{"formula": "InAu3", "sg": "Fm-3m", "xc": "PBEsol+SOC", "remark": "doubtful: it includes the strain energy of another functional's geometry", "energy of mixing from Au and In in the Im-3m structure [meV/atom]": -115.0}